Computed values

Within r²SCAN0, K4Ta2Se9 (space group P-1) is found to have a formation energy of -1.13 eV per atom.